Crystal & Space group & System & Theory & Remark & Result \\
\hline
hexagonal VN (vanadium nitride) & P$\bar{6}$m2 & vacancy-mediated osmium diffusion, on the V sublattice, in a pair with one V vacancy & RPBE on r²SCAN geometries & not checked against measurements & binding energy of the solute–vacancy pair (positive values mean binding) 0.57 eV \\
ferroelectric Pca2_1 Hf$_{0.5}$Zr$_{0.5}$O$_2$(001) film sandwiched between Ti-terminated TiN(111) electrodes under short-circuit conditions & - & 8 cation planes thick, ordered alloy, rock-salt TiN strained to fit the film, abrupt single-domain model, polarization counted from cubic fluorite, with Ta in place of all the outermost cations and 1/2 O added for each outermost cation at its top interface, polarized away from the top interface, planes counted from the interface that the polarization points away from & r²SCAN+rVV10 & not checked against measurements; the film became distorted at an interface & mean Bader charge per cation in cation plane 1 2.17 e; mean Bader charge per cation in cation plane 2 2.67 e; mean Bader charge per cation in cation plane 3 2.67 e; mean Bader charge per cation in cation plane 4 2.67 e; mean Bader charge per cation in cation plane 5 2.67 e; mean Bader charge per cation in cation plane 6 2.64 e \\
β-Ga2O3 & C2/m & interstitial H next to interstitial O, net spin 1 μB at charge 0 and 0 μB at charge -1, in a metastable form at charge 0 & r²SCAN + one-dimensional multiphonon theory with HSE06 coupling & one charge is never the lowest (negative U); such values missed their lab check badly, and real capture can be far faster & electron capture cross-section σ$_n$ at 300 K via direct multiphonon emission, defect charge q = 0 before capture 3.7e-15 cm² \\
gaseous SnCl2(py) & - & name: dichloro(pyridine)tin & binary-encounter-Bethe (BEB) theory on G0W0 levels//ωB97X-D3(BJ) & not checked against measurements & electron energy at the peak of the ionisation cross section 67 eV \\
C in place of one Al atom 5.7 Å below the Al-terminated NiAl(100) surface & - & C relaxes off the site & rev-vdW-DF2 & this method missed its lab check on pure metals; the clean slab may be magnetic; a host atom moved far off its site; metastable, as a structure with a displaced host atom lies lower & reaction energy for C substitution on the Al site, consuming CH$_4$(g) and producing 2 H$_2$(g) and Al(s) 5.13 eV \\
SiCl$_4$* → SiCl$_3$* + Cl* on Si-terminated IrSi(011) (b < a < c) with 19.1 Ir nm⁻² preadsorbed & - & slab cell with a surface area of 1.57 nm² & r²SCAN+rVV10//rev-vdW-DF2 & the same calculation in rev-vdW-DF2 missed its lab check on clean surfaces' barriers; it binds differently on the clean surface & change in apparent activation energy relative to the clean surface, both measured from the gas phase -0.87 eV \\
gaseous MgH(NiPr2) & - & name: (diisopropylamido)hydridomagnesium & binary-encounter-Bethe (BEB) theory on G0W0 levels//ωB97X-D3(BJ) & not checked against measurements & total electron-impact ionization cross section at 50 eV 22.8 Å²; total electron-impact ionization cross section at 70 eV 23.8 Å²; total electron-impact ionization cross section at 100 eV 22.8 Å²; total electron-impact ionization cross section at 200 eV 17.7 Å²; total electron-impact ionization cross section at 500 eV 10.2 Å²; total electron-impact ionization cross section at 1000 eV 6.12 Å² \\
alpha-alumina & R$\bar{3}$c & Ge$_{\mathrm{Al}}$–Ca$_{\mathrm{Al}}$ complex, most stable configuration of each charge state & r²SCAN & the supercell may bias an open shell's anisotropy; not checked against measurements & formation energy shift per percent of tensile biaxial (001) strain, q = +2, at E$_F$ = E$_V$ -231 meV/%; strain sensitivity of the defect formation energy under [100] uniaxial tensile stress, signed minimum over orientations (q = +2, Fermi level at VBM) -99 meV/%; maximum strain derivative of the defect formation energy over orientations, uniaxial tension along [100], charge state +2, Fermi level at the VBM -55 meV/% \\
the gas-phase protolysis RuCl4 + HCOOH → Ru(HCOO)Cl3 + HCl & - & - & transition-state theory with Eckart tunneling on r²SCAN-D4//ωB97X-D3(BJ) & the same calculation in ωB97M-V missed its lab check on rates; a ground state's spin is unsure; needs a change of spin, so may be far slower; another path, which needs no crossing of spins, may set the rate & log10 k$_{HPL}$ (triplet pathway, T = 100 °C, k in cm³/molecule/s) -14.7; log10 k$_{HPL}$ (triplet pathway, T = 200 °C, k in cm³/molecule/s) -14.4; log10 k$_{HPL}$ (triplet pathway, T = 300 °C, k in cm³/molecule/s) -14.2; log10 k$_{HPL}$ (triplet pathway, T = 400 °C, k in cm³/molecule/s) -14.0 \\
GaN, layered hexagonal, buckling suppressed by constraint, cation-site dopants Ca (8.33%) and Ti (8.33%) & - & epitaxial constraint: wurtzite-phase (0001), biaxial strain -2%, single quasirandom configuration, Ga$_{40}$Ca$_4$Ti$_4$N$_{48}$ & LDA & the same calculation in HSE06 missed its lab check & computed energy band gap (counting any defect levels) 1.81 eV \\
non-crystalline InGaZnO$_4$ formed by cooling at 3 kelvin per picosecond & - & O atom (bonded to 1 In, 1 Ga and 1 Zn; 3.31 Å from the defect) at an O vacancy with one H 2.1 Å away (charge -1; as H on metal; the missing O was bonded to 2 In, 1 Ga and 1 Zn; the metals nearest to the vacant site are In at 1.3 Å, In at 2.1 Å, Ga at 2.3 Å, Zn at 2.7 Å and Ga at 3.4 Å) & r²SCAN & such values missed their lab check; a learned potential made the glass; metals trap two of the electrons, and in HSE06 such forms are almost never as stable as charge +1 & ¹⁷O quadrupolar coupling constant C_Q 4.26 MHz; asymmetry parameter η of the electric field gradient tensor 0.45 \\
otherwise H-covered Si(110) & - & reaction C2H4(g) → C2H4* (addition to dangling bonds; one C atom bonds to each site) at two top atoms that face each other across a trough (bare Ge and bare Ge), 1.25 nm² cell & transition-state theory on rev-vdW-DF2//r²SCAN+rVV10 & r2SCAN+rVV10 missed its lab check on barriers & log10 of the gas-surface reaction rate in s⁻¹ per free site at a reactant gas pressure of 1 Torr and 400 °C 4.0; log10 of the gas-surface reaction rate in s⁻¹ per free site at a reactant gas pressure of 1 Torr and 600 °C 3.6; log10 of the gas-surface reaction rate in s⁻¹ per free site at a reactant gas pressure of 1 Torr and 800 °C 3.3; log10 of the gas-surface reaction rate in s⁻¹ per free site at a reactant gas pressure of 1 Torr and 1000 °C 3.2; log10 of the surface reaction rate constant in s⁻¹, starting from the adsorbed state, at 400 °C 11.9; log10 of the surface reaction rate constant in s⁻¹, starting from the adsorbed state, at 600 °C 12.1 \\
cubic NbC (niobium carbide) & Fm$\bar{3}$m & N bound to the Nb vacancy & RPBE on rescaled r²SCAN geometries & not checked against measurements & log₁₀(N$_{vac}$/N$_{host}$) for a trapped N fraction of 0.5 at T = 100 °C -51.2; log₁₀(N$_{vac}$/N$_{host}$) for a trapped N fraction of 0.5 at T = 400 °C -28.5; log₁₀(N$_{vac}$/N$_{host}$) for a trapped N fraction of 0.5 at T = 800 °C -18.0 \\
the reaction RhCl(CO)2* → Rh(CO)2* + Cl* on Si-terminated MnP-type RhSi(011) (axes b < a < c) precovered with 20.2 Rh per nm² & - & 1.58 nm² cell & harmonic transition-state theory on rev-vdW-DF2 & this method missed its lab check on clean surfaces' barriers; the surface itself rearranges; may be too fast, as any rise to the separated fragments isn't counted & log10 of the fraction of gas-phase collisions with the surface that lead to reaction at 300 °C 0.0 \\
HfZrO$_4$ (HZO) & Pc & Ti$_{\mathrm{Hf}}$–Al$_{\mathrm{Hf}}$ complex, ordered phase of the alloy, minimum-energy defect configuration at each q & r²SCAN & the supercell may bias an open shell's anisotropy; not checked against measurements & formation energy shift per percent of tensile biaxial (001) strain, q = -2, at E$_F$ = E$_V$ -25 meV/%; slope of defect formation energy vs. tensile strain, uniaxial stress along [100], charge -2, Fermi level at the valence band edge -15 meV/% \\
amorphous In-Zn-O with In:Zn = 1:3 & - & O atom (bonded to 1 In and 3 Zn; 3.13 Å from the defect) at an O vacancy (charge 0; the missing O was bonded to 2 In and 1 Zn; nearest metals Zn at 1.2 Å, In at 1.9 Å, In at 2.1 Å, Zn at 3.2 Å and Zn at 3.4 Å) & HSE06 on r²SCAN geometries & such values missed their lab check; a learned potential made the glass & ¹⁷O quadrupolar coupling constant C_Q 2.32 MHz \\
clean Co(0001) & - & surface Co atom (bonded to 9 Co, and to Mo of the adsorbate; level with the adsorbate-free surface's top heavy atom; one of 2 alike) beside the adsorbed product of the step MoCl3* → MoCl2* + Cl* (earlier: MoCl5 dissociates at its bond to Cl, then the fragment gives Cl to the face), coverage = 1.19/nm2 & r²SCAN ΔSCF on r²SCAN+rVV10 geometries & its lab check passed, but had no case like this; the product may have lower forms; about the mean of a spin-split line & Co 2p3/2 core-level shift with respect to the substrate line 0.26 eV; initial-state contribution to the Co 2p3/2 core-level shift relative to the substrate peak 0.13 eV; final-state component of the Co 2p3/2 CLS (referenced to the substrate line) 0.13 eV \\
clean (10$\bar{1}$0) surface of AlN & - & surface N atom (bonded to 2 Al, and to C of the adsorbate; 0.1 Å above the adsorbate-free surface's top heavy atom) beside intact adsorbed W(CO)6, coverage = 1.08/nm2 & HSE06 ΔSCF on r²SCAN+rVV10 geometries & its lab check passed, but had no case like this; at best metastable, as a reacted form is lower; a bond of the surface opens & N 1s BE (vs. E$_{vac}$ of the adsorbate-free surface, one-point calibration to experiment) 401.50 eV; N 1s core-level shift with respect to the substrate line 0.37 eV \\
baddeleyite-type hafnium oxide & - & F$_{\mathrm{i}}$–Nb$_{\mathrm{Hf}}$ complex, charge -2, spin 1, about C1 symmetry, nucleus: Hf with 7 O at 2.01 to 2.27 Å, 3.37 Å from the atom with the most spin & HSE06 & - & atomic spin population (Voronoi partitioning) 0.006 electrons; atomic d spin population ρ$_d$ (PAW sphere) 0.005 electrons \\
an O vacancy near the interface of orthorhombic HfO2(100) on amorphous Al2O3 & - & 0.8 Å into the orthorhombic HfO2 from interface 1, at a site bonded to 1 Al + 2 Hf & HSE06 & one site in one model; this method missed its lab check & isotropic 177Hf hyperfine splitting constant of the atom bearing the most spin density, in the +1 charge state 141.3 MHz \\
amorphous multicomponent oxide with In, Ga and Zn cations in a mole ratio of 1:1:4 & - & O atom (bonded to 1 Ga and 3 Zn; to 1 Ga and 2 Zn without the defect; 2.63 Å from the defect) at interstitial H (charge -1; as H on metal; nearest metals Zn at 1.6 Å, Zn at 1.7 Å, Ga at 3.0 Å, Ga at 3.1 Å and Zn at 3.6 Å) & r²SCAN & not checked against measurements; a learned potential made the glass; usually not the lowest form at this charge; without the cell's charged background, about 0.2 eV higher per unit of positive charge; with the core hole its sign may differ & O 1s binding energy shift in the initial-state approximation, relative to the O mean in the pristine film -0.22 eV; initial-state contribution to the O 1s binding energy shift, referenced to the same atom with no defect present 0.26 eV \\
amorphous Ga-Zn-O with Ga:Zn = 1:5 & - & Ga atom (neighbours O at 1.76, 1.78 and 1.80 Å; nearest metal Zn at 3.00 Å; 2.09 Å from the defect) at an O vacancy (charge +2; the missing O was bonded to 2 Ga and 1 Zn; nearest metals Ga at 2.1 Å, Zn at 2.6 Å, Zn at 3.0 Å, Ga at 3.3 Å and Zn at 3.4 Å) & r²SCAN ΔSCF & not checked against measurements; a learned potential made the glass; without the cell's charged background, about 0.2 eV higher per unit of positive charge & XPS chemical shift ΔE$_b$ of the Ga 2p level relative to its mean in the defect-free film 1.14 eV \\
amorphous phase of La$_2$Si$_2$O$_7$ & - & reaction La-O + CH3OH → La-OCH3 + H-O of one molecule with one La-O bond, at one 2.16 Å bond selected for low transition-state and product energies, attacked La coordinated by 6 O, leaving O by 3 La, La–O–La angles of 127° and 138° to the breaking bond & r²SCAN+rVV10 & a learned potential made the glass; the starting state may be no true minimum & computed E$_g$(Γ) of the cell in the reactant complex 4.74 eV \\
tetragonal W$_2$N (ditungsten nitride) & I4$_1$/amd & self-supporting film (orientation (101), thickness 0.75 nm), 12 atomic planes, top and bottom surfaces W-terminated, each truncated 0.94 Å outside the adjacent N/W plane & PBEsol on rescaled r²SCAN geometries & not checked against measurements & E − E$_{bulk}$ per atom at 0 K 0.669 eV per atom; surface excess energy based on nominal area at 0 K 3.38 J/m² \\